First-principles data

Rh5CsTe8 (space group C2/m) / r2SCAN+rVV10 / EFG Vzz (Cs): 6.55 ×10²¹ V/m² / ηQ(Cs): 0.72 / magnitude of CQ(Cs): 0.544 MHz / frequency of the uppermost Cs NQR line: 0.110 MHz
TiNbSnC (space group P-3m1) / r2SCAN meta-GGA / EFG Vzz (Ti): 2.32 ×10²¹ V/m² / ηQ(Ti): 0.00 / magnitude of CQ(Ti): 13.8 MHz / frequency of the uppermost Ti NQR line: 2.97 MHz / EFG Vzz (Nb): 2.26 ×10²¹ V/m² / ηQ(Nb): 0.00
AuPd14Zr (space group P4/mmm) / r2SCAN meta-GGA / EFG Vzz (Zr): -2.60 ×10²¹ V/m² / ηQ(Zr): 0.00 / magnitude of CQ(Zr): 11.1 MHz / frequency of the uppermost Zr NQR line: 3.33 MHz
Pd4BaSi2 (space group P4_2/mnm) / r2SCAN meta-GGA / EFG Vzz (Ba): 9.31 ×10²¹ V/m² / ηQ(Ba): 0.74 / magnitude of CQ(Ba): 53.1 MHz / frequency of the uppermost Ba NQR line: 28.9 MHz / EFG Vzz (Pd): -4.03 ×10²¹ V/m² / ηQ(Pd): 0.67
SnInAg2Se4 (space group Pmn2_1) / r2SCAN+rVV10 / EFG Vzz (Sn): 2.20 ×10²¹ V/m² / ηQ(Sn): 0.04
SnNi6Hf (space group P4/mmm) / r2SCAN meta-GGA / EFG Vzz (Hf): 4.67 ×10²¹ V/m² / ηQ(Hf): 0.00 / magnitude of CQ(Hf): 381 MHz / frequency of the uppermost Hf NQR line: 81.6 MHz / EFG Vzz (Sn): 0.72 ×10²¹ V/m² / ηQ(Sn): 0.00
Ga2Zn5Ag4 (space group C2/m) / r2SCAN meta-GGA / EFG Vzz (Ga): -5.02 ×10²¹ V/m² / ηQ(Ga): 0.97 / magnitude of CQ(Ga): 20.8 MHz / frequency of the uppermost Ga NQR line: 11.9 MHz
Ce2Li3NaSe6 (space group C2/m) / r2SCAN meta-GGA / EFG Vzz (Na): 0.174 ×10²¹ V/m² / ηQ(Na): 0.65 / magnitude of CQ(Na): 0.437 MHz / frequency of the uppermost Na NQR line: 0.233 MHz